Calculated properties

Q: What does LAK on r2SCAN geometries give for an O atom (bonded to 1 In and 2 Ga; 2.62 Å from the defect) at interstitial H (charge -1; as H on metal; nearest metals Ga at 1.6 Å, Zn at 2.5 Å, Zn at 2.8 Å, Ga at 3.1 Å and Ga at 3.2 Å) in InGaZnO$_{4}$ (amorphous, quench rate = 270 K/ps) (remark: such values missed their lab check; a learned potential made the glass; usually not the lowest form at this charge; the sign means little, as η is near 1)?
A: The quadrupole coupling C_Q of ¹⁷O is 5.69 MHz.

Q: What does HSE06 on r2SCAN geometries give for an O atom (bonded to 2 In and 1 Zn; 3.31 Å from the defect) at an O vacancy holding two H (charge 0; as two H on metals; the missing O was bonded to 1 In, 1 Ga and 2 Zn; nearest metals In at 1.9 Å, Ga at 2.0 Å, Zn at 2.1 Å, Zn at 2.2 Å and Zn at 3.6 Å) in amorphous phase of In-Ga-Zn-O with 2:1:1 cation stoichiometry (remark: such values missed their lab check; a learned potential made the glass)?
A: The quadrupole coupling C_Q of ¹⁷O is 4.71 MHz.

Task: estimate the r2SCAN with semicore states result for an O atom (bonded to 1 In, 2 Ga and 1 Zn at 1.85 to 2.44 Å) in amorphous phase of In-Ga-Zn-O with 1:2:1 cation stoichiometry (quenched sample no. 1, free of defects) (remark: such values missed their lab check; a learned potential made the glass; the sign means little, as η is near 1).
Answer: quadrupole coupling C_Q of ¹⁷O -3.30 MHz

Q: What does HSE06 on r2SCAN geometries give for an O atom (bonded to 3 In and 1 Ga; 2.88 Å from the defect) at interstitial H (charge -1; as a hydroxyl; nearest metals Ga at 2.3 Å, Ga at 2.4 Å, Ga at 2.5 Å, In at 2.5 Å and In at 2.8 Å) in amorphous phase of In-Ga-Zn-O with 2:3:1 cation stoichiometry (remark: such values missed their lab check; a learned potential made the glass; it may ionize in a larger cell; metals trap two of the electrons, and in HSE06 such forms are almost never as stable as charge +1; the sign means little, as η is near 1)?
A: The quadrupole coupling C_Q of ¹⁷O is 3.11 MHz.

Task: estimate the LAK on r2SCAN geometries result for an O atom (bonded to 4 Zn; 3.78 Å from the defect) at an O vacancy holding one H (charge -1; as H on metal; the missing O was bonded to 2 Ga and 2 Zn; nearest metals Ga at 1.3 Å, Zn at 1.8 Å, Zn at 2.0 Å, Zn at 3.1 Å and Ga at 3.6 Å) in amorphous phase of In-Ga-Zn-O with 1:3:6 cation stoichiometry (remark: such values missed their lab check; a learned potential made the glass; metals trap two of the electrons, and in HSE06 such forms are almost never as stable as charge +1; includes a lasting rearrangement of the glass).
Answer: quadrupole coupling C_Q of ¹⁷O 1.76 MHz

Task: estimate the LAK on r2SCAN geometries result for an O atom (bonded to 1 In, 1 Ga and 2 Zn at 1.87 to 2.30 Å) in amorphous phase of In-Ga-Zn-O with 3:1:2 cation stoichiometry (quenched sample no. 1, free of defects) (remark: such values missed their lab check; a learned potential made the glass; the sign means little, as η is near 1).
Answer: quadrupole coupling C_Q of ¹⁷O 2.73 MHz

Task: estimate the DFT-r2SCAN result for an O atom (bonded to 1 Ga and 2 Zn; 3.24 Å from the defect) at an O vacancy (charge 0; the missing O was bonded to 4 Zn; nearest metals Zn at 1.6 Å, Zn at 1.7 Å, Zn at 1.7 Å, Zn at 1.9 Å and Zn at 3.7 Å) in amorphous Ga-Zn oxide (Ga:Zn = 1:5) (remark: such values missed their lab check; a learned potential made the glass).
Answer: quadrupole coupling C_Q of ¹⁷O 4.05 MHz and field-gradient asymmetry η 0.87

Task: estimate the DFT-r2SCAN result for an O atom (bonded to 1 Ga and 3 Zn; 3.51 Å from the defect) at interstitial H (charge +1; as a hydroxyl; nearest metals Ga at 2.3 Å, Zn at 2.3 Å, Ga at 2.4 Å, Ga at 2.6 Å and Zn at 2.8 Å) in amorphous gallium zinc oxide with an atomic Ga:Zn ratio of 1:1 (remark: such values missed their lab check; a learned potential made the glass).
Answer: quadrupole coupling C_Q of ¹⁷O 2.96 MHz and field-gradient asymmetry η 0.75

Q: What does DFT-r2SCAN give for an O atom (bonded to 4 In; to 3 In without the defect; 3.33 Å from the defect) at an O vacancy (charge 0; the missing O was bonded to 3 In; nearest metals In at 1.8 Å, In at 1.8 Å, In at 2.5 Å, In at 3.4 Å and In at 3.7 Å) in In$_{2}$O$_{3}$ in the amorphous phase (remark: such values missed their lab check; a learned potential made the glass)?
A: The quadrupole coupling C_Q of ¹⁷O is 3.62 MHz and the field-gradient asymmetry η is 0.65.

Task: estimate the LAK on r2SCAN geometries result for an O atom (bonded to 2 Ga and 1 Zn; to 2 Ga and 2 Zn without the defect; 3.00 Å from the defect) at an O vacancy holding one H (charge -1; as H on metal; the missing O was bonded to 1 Ga and 3 Zn; nearest metals Zn at 1.5 Å, Zn at 1.6 Å, Zn at 1.8 Å, Zn at 2.0 Å and Zn at 3.3 Å) in amorphous gallium zinc oxide with an atomic Ga:Zn ratio of 1:2 (remark: such values missed their lab check; a learned potential made the glass; metals trap two of the electrons, and in HSE06 such forms are almost never as stable as charge +1).
Answer: quadrupole coupling C_Q of ¹⁷O 4.39 MHz

Task: estimate the HSE06 on r2SCAN geometries result for an O atom (bonded to 4 Zn at 1.92 to 2.03 Å) in amorphous In-Zn oxide (In:Zn = 1:2) (defect-free, quenched sample 1) (remark: such values missed their lab check; a learned potential made the glass).
Answer: quadrupole coupling C_Q of ¹⁷O -1.11 MHz

Q: What does HSE06 on r2SCAN geometries give for an O atom (bonded to 2 Ga and 1 Zn; 3.81 Å from the defect) at interstitial H (charge +1; as a hydroxyl; nearest metals Ga at 2.4 Å, In at 2.5 Å, Zn at 2.8 Å, Ga at 2.9 Å and In at 3.4 Å) in amorphous phase of In-Ga-Zn-O with 2:2:1 cation stoichiometry (remark: such values missed their lab check; a learned potential made the glass)?
A: The quadrupole coupling C_Q of ¹⁷O is 5.22 MHz.